DFT results

Crystal; Space group; Case; Functional; Remark; Lowest plasmon energy (best-conducting or mean polarization) [eV]
D022 Ga3Ta; -; -; r²SCAN, for the best-conducting or the mean polarisation; above a zero of ε1 at 0.43 eV that is too damped to count; 16.04
TiHf4N4; I4/m, #87; -; r²SCAN, for the best-conducting or the mean polarisation; above a zero of ε1 at 4.02 eV that is too damped to count; 19.35
Nb2Zr2C3; R-3m, #166; -; r²SCAN+rVV10, for the best-conducting or the mean polarisation; above a zero of ε1 at 1.32 eV that is too damped to count; 17.30
La2ON; R-3m; -; r²SCAN, for the best-conducting or the mean polarisation; -; 2.12
Ta7W; R-3m; -; r²SCAN+rVV10, for the best-conducting or the mean polarisation; above a zero of ε1 at 2.06 eV that is too damped to count; 22.71
Fe3ZrSi2; C2/m, #12; -; r²SCAN, for the best-conducting or the mean polarisation; above a zero of ε1 at 0.21 eV that is too damped to count; 19.13
SnPd2Ba; Pmmn, #59; -; r²SCAN, for the best-conducting or the mean polarisation; above a zero of ε1 at 3.18 eV that is too damped to count; 9.35
HgPbSe; Cmme, #67; wavelength: 555, thickness: 200; r²SCAN, for the best-conducting or the mean polarisation; above a zero of ε1 at 0.72 eV that is too damped to count; 12.76
La4TaN5; I4/m; -; r²SCAN, for the best-conducting or the mean polarisation; above a zero of ε1 at 1.37 eV that is too damped to count; 12.61
Ni6Pr12Sb; Im-3, #204; -; r²SCAN, for the best-conducting or the mean polarisation; above a zero of ε1 at 0.58 eV that is too damped to count; 11.98
Er4Sb3Te; Pmmm, #47; -; r²SCAN+D4, for the best-conducting or the mean polarisation; -; 0.96
UCoSn; P-62m; -; r²SCAN, for the best-conducting or the mean polarisation; above a zero of ε1 at 0.33 eV that is too damped to count; 15.32